crystal	space group	method	modulus of rigidity [GPa]	Young modulus [GPa]
LiSbS2	Pnma	r2SCAN+D4	16	43
Cu3W2O8	P-1, no. 2	r²SCAN	38	101